First-principles data

According to DFT (r2SCAN), an O atom (bonded to 2 In and 2 Zn; 3.28 Å from the defect) at an O vacancy (charge 0; the missing O was bonded to 3 In and 1 Ga; nearest metals In at 1.7 Å, Ga at 1.7 Å, In at 2.6 Å, In at 2.8 Å and In at 3.5 Å) in amorphous multicomponent oxide with In, Ga and Zn cations in a mole ratio of 3:1:1 (remark: such values missed their lab check; a learned potential made the glass) has a quadrupole coupling C_Q of ¹⁷O of 2.49 MHz and a field-gradient asymmetry η of 0.35. According to HSE06 on r2SCAN geometries, an O atom (bonded to 1 In, 1 Ga and 2 Zn; 3.45 Å from the defect) at interstitial H (charge +1; as a hydroxyl; nearest metals Ga at 2.5 Å, In at 2.7 Å, Zn at 2.7 Å, In at 2.9 Å and Ga at 2.9 Å) in amorphous multicomponent oxide with In, Ga and Zn cations in a mole ratio of 1:2:1 (remark: such values missed their lab check; a learned potential made the glass) has a quadrupole coupling C_Q of ¹⁷O of 2.23 MHz. At the HSE06 on r2SCAN geometries level, an O atom (bonded to 4 In; 3.07 Å from the defect) at interstitial H (charge -1; as H on metal; nearest metals In at 1.9 Å, In at 2.0 Å, In at 2.9 Å, In at 3.1 Å and In at 3.1 Å) in amorphous In2O3 (remark: such values missed their lab check; a learned potential made the glass; usually not the lowest form at this charge) shows a quadrupole coupling C_Q of ¹⁷O of -2.22 MHz. According to LAK on r2SCAN geometries, an O atom (bonded to 2 In and 1 Ga; 3.28 Å from the defect) at interstitial H (charge -1; as a hydroxyl; nearest metals In at 2.6 Å, Ga at 2.6 Å, In at 2.8 Å, In at 2.8 Å and In at 3.1 Å) in amorphous In-Ga mixed oxide with a molar In-to-Ga ratio of 3:1 (remark: such values missed their lab check; a learned potential made the glass; it may ionize in a larger cell; metals trap two of the electrons, and in HSE06 such forms are almost never as stable as charge +1; includes a lasting rearrangement of the glass) has a quadrupole coupling C_Q of ¹⁷O of 3.70 MHz. At the LAK on r2SCAN geometries level, an O atom (bonded to 3 In and 1 Zn; 3.99 Å from the defect) at interstitial H (charge -1; as H on metal; nearest metals In at 1.9 Å, In at 1.9 Å, In at 2.5 Å, In at 2.8 Å and Zn at 3.3 Å) in amorphous multicomponent oxide with In, Ga and Zn cations in a mole ratio of 5:1:3 (remark: such values missed their lab check; a learned potential made the glass; usually not the lowest form at this charge) shows a quadrupole coupling C_Q of ¹⁷O of 2.68 MHz. At the LAK on r2SCAN geometries level, an O atom (bonded to 1 Ga and 3 Zn; 3.96 Å from the defect) at an O vacancy holding one H (charge -1; as H on metal; the missing O was bonded to 3 In and 1 Ga; nearest metals In at 1.6 Å, In at 1.8 Å, In at 2.2 Å, Zn at 3.5 Å and Ga at 3.6 Å) in amorphous InGaZnO4 (remark: such values missed their lab check; a learned potential made the glass; metals trap two of the electrons, and in HSE06 such forms are almost never as stable as charge +1) shows a quadrupole coupling C_Q of ¹⁷O of 1.12 MHz. At the LAK on r2SCAN geometries level, an O atom (bonded to 1 In, 1 Ga and 2 Zn; 2.95 Å from the defect) at an O vacancy holding one H (charge -1; as H on metal; the missing O was bonded to 1 Ga and 2 Zn; nearest metals Zn at 1.6 Å, Ga at 1.6 Å, Zn at 2.2 Å, Zn at 2.6 Å and In at 3.3 Å) in amorphous multicomponent oxide with In, Ga and Zn cations in a mole ratio of 2:1:1 (remark: such values missed their lab check; a learned potential made the glass; the structure isn't a minimum in HSE06; it may ionize in a larger cell; metals trap two of the electrons, and in HSE06 such forms are almost never as stable as charge +1) shows a quadrupole coupling C_Q of ¹⁷O of 2.44 MHz. According to HSE06 on r2SCAN geometries, an O atom (bonded to 3 In; 3.88 Å from the defect) at interstitial H (charge -1; as H on metal; nearest metals In at 1.9 Å, In at 1.9 Å, Zn at 2.8 Å, Zn at 2.9 Å and In at 3.1 Å) in amorphous In-Zn mixed oxide with a molar In-to-Zn ratio of 5:1 (remark: such values missed their lab check; a learned potential made the glass; usually not the lowest form at this charge; includes a lasting rearrangement of the glass) has a quadrupole coupling C_Q of ¹⁷O of 5.88 MHz. According to LAK on r2SCAN geometries, an O atom (bonded to 1 In and 2 Zn; 3.23 Å from the defect) at interstitial H (charge -1; as a hydroxyl; nearest metals Zn at 2.4 Å, Zn at 2.5 Å, In at 2.8 Å, In at 2.9 Å and In at 2.9 Å) in amorphous multicomponent oxide with In, Ga and Zn cations in a mole ratio of 2:2:1 (remark: such values missed their lab check; a learned potential made the glass; metals trap two of the electrons, and in HSE06 such forms are almost never as stable as charge +1; includes a lasting rearrangement of the glass) has a quadrupole coupling C_Q of ¹⁷O of 4.50 MHz. At the HSE06 on r2SCAN geometries level, an O atom (bonded to 1 In, 1 Ga and 1 Zn; 2.62 Å from the defect) at an O vacancy holding one H (charge -1; as H on metal; the missing O was bonded to 1 In, 2 Ga and 1 Zn; nearest metals Ga at 1.3 Å, In at 1.7 Å, Zn at 2.7 Å, Ga at 3.1 Å and Zn at 3.3 Å) in amorphous In-Ga-Zn oxide (In:Ga:Zn = 2:1:3) (remark: such values missed their lab check; a learned potential made the glass; metals trap two of the electrons, and in HSE06 such forms are almost never as stable as charge +1) shows a quadrupole coupling C_Q of ¹⁷O of 4.78 MHz. At the HSE06 on r2SCAN geometries level, an O atom (bonded to 3 In; 2.47 Å from the defect) at interstitial H (charge -1; as a hydroxyl; nearest metals Ga at 2.3 Å, In at 2.7 Å, In at 2.7 Å, Zn at 3.1 Å and In at 3.2 Å) in amorphous In-Ga-Zn oxide (In:Ga:Zn = 3:1:2) (remark: such values missed their lab check; a learned potential made the glass; metals trap two of the electrons, and in HSE06 such forms are almost never as stable as charge +1; includes a lasting rearrangement of the glass) shows a quadrupole coupling C_Q of ¹⁷O of 5.51 MHz. At the LAK on r2SCAN geometries level, an O atom (bonded to 1 In, 1 Ga and 1 Zn; 1.82 Å from the defect) at an O vacancy holding two H (charge +2; as one H on metal and a hydroxyl; the missing O was bonded to 1 In, 1 Ga and 2 Zn; nearest metals Zn at 1.8 Å, Zn at 2.0 Å, Ga at 2.2 Å, In at 2.9 Å and Zn at 3.3 Å) in amorphous multicomponent oxide with In, Ga and Zn cations in a mole ratio of 2:1:2 (remark: such values missed their lab check; a learned potential made the glass) shows a quadrupole coupling C_Q of ¹⁷O of 3.45 MHz.